Calculated properties

Formula & Symmetry & System & Method & Result \\
\hline
In3Ga2P2Sb3 & R3m & +0.5% uniaxial strain along [0001] & SevenNet-l3i5 (machine-learned potential) & lowest optical phonon at the zone centre (negative if imaginary) 26.04 cm⁻¹ \\
La₂P & I4₁/amd, tetragonal & - & MACE-MPA-0 (machine-learned potential) & lowest optical phonon at the zone centre (negative if imaginary) 66.05 cm⁻¹ \\
Y₃B₂ & R-3m, rhombohedral & with the lattice vectors of Y₃C₂ & r2SCAN+D3(BJ) & lowest optical phonon at the zone centre (negative if imaginary) 59.07 cm⁻¹ \\
V₃Al & P4/mmm, tetragonal & (100) biaxial strain, ε = -2.4% & WC & lowest optical phonon at the zone centre (negative if imaginary) 188.2 cm⁻¹ \\
Na₃In₂GaO₆ & P-31m, trigonal & +1% [0001] uniaxial strain & r2SCAN meta-GGA & lowest optical phonon at the zone centre (negative if imaginary) 82.93 cm⁻¹; mean electronic relative permittivity 3.472; long-wavelength refractive index (mean over directions) 1.863; birefringence (extraordinary less ordinary index) -0.194 \\
CrSbF₆ & R-3, rhombohedral & - & r2SCAN meta-GGA & lowest optical phonon at the zone centre (negative if imaginary) 114.7 cm⁻¹ \\
MnSnF₆ & P-1, triclinic & with the lattice vectors of CuSnF₆ & r2SCAN meta-GGA & lowest optical phonon at the zone centre (negative if imaginary) 124.8 cm⁻¹ \\
Sr₂Li₂SSeF₂ & P4mm, tetragonal & - & DFT (PBEsol) & lowest optical phonon at the zone centre (negative if imaginary) 88.72 cm⁻¹; mean electronic relative permittivity 4.030; long-wavelength refractive index (mean over directions) 2.007; birefringence (extraordinary less ordinary index) -0.116 \\